Computed values

We ran r2SCAN+rVV10 on initially clean MgO(100) with 0.7 adsorbed HBr molecules per nm² (A = 1.41 nm² per surface cell) (remark: from a provisional projection) and found that its average Br–Mg ICOHP of added Br bonded to 1 Mg is -1.12 eV and its ⟨ICOBI⟩(Br–Mg), added Br, CN_Mg = 1 is 0.16.